Computed values

We ran HSE06 on LiNa2SbS4 [I-42m] and found that its computed VBM–CBM gap is 3.22 eV.
When RbTlBi2S4 [C2] is calculated with G0W0 with spin-orbit coupling, the computed VBM–CBM gap is 1.78 eV.